hexagonal FeAl6Ge2 (P-62m); r²SCAN; bulk modulus K 91 GPa
rhombohedral TiMoCo10 (R-3); SevenNet-l3i5 (machine-learned potential); bulk modulus K 195 GPa
VGe2 (I4/mmm); PBEsol; bulk modulus K 149 GPa
LiVTe2 (P63/mmc); PBEsol; bulk modulus K 54 GPa
rhombohedral Sc2InGaO6 (R3); MACE-MPA-0 (machine-learned potential); bulk modulus K 166 GPa
trigonal Tl2Te (P-3m1); PBEsol; bulk modulus K 23 GPa
tetragonal Ta5MoCo4 (P4/mmm); EAM (force field); bulk modulus K 172 GPa
orthorhombic Al5P2AsSb2 (Imm2); r²SCAN; bulk modulus K 71 GPa
Zr4NbC4 (I4/m); PET-OMat-S (machine-learned potential); bulk modulus K 183 GPa
triclinic BiSb3P4Se4 (P1), on the lattice of BiSb3P4S4; MACE-MPA-0+D3(BJ) (machine-learned potential); bulk modulus K 30 GPa
tetragonal MnS (P42/mnm), on the lattice of CdS; PBEsol; bulk modulus K 32 GPa; vs lab value: MnS (alabandite, Fm-3m): bulk modulus 81 GPa (XRD under pressure)
tetragonal CdSc2O4 (P-42m); r²SCAN; bulk modulus K 79 GPa
AlW4Mo5 (P4/mmm); EAM (force field); bulk modulus K 240 GPa
cubic LiZrPtGa (F-43m); MACE-MPA-0 (machine-learned potential); bulk modulus K 152 GPa
cubic ZrMo3 (Fm-3m), on the lattice of TiMo3; PBEsol; bulk modulus K 296 GPa
tetragonal TiRu2Ni (P4/mmm); PBEsol; bulk modulus K 255 GPa
trigonal Mg2TiS4 (P-3m1); MACE-MPA-0 (machine-learned potential); bulk modulus K 47 GPa
A15 V3Au (Pm-3n); HSE06; bulk modulus K 213 GPa
cubic Pb2CoWO6; PET-OMat-S (machine-learned potential); bulk modulus K 139 GPa
orthorhombic Ti2CuAl (Pmmm); EAM (force field) (remark: doubtful: it relaxed to a cell whose proportions differ from the given one's by over 8%); bulk modulus K 95 GPa
GdY2Zn6Al6 (Fmmm); PET-OMat-S (machine-learned potential); bulk modulus K 78 GPa
cubic TiPtPb (F-43m); HSE06; bulk modulus K 143 GPa
monoclinic Fe5Ni7 (C2/m); PET-OMat-S (machine-learned potential); bulk modulus K 167 GPa
hexagonal VRu7 (P-6m2); SevenNet-l3i5 (machine-learned potential); bulk modulus K 314 GPa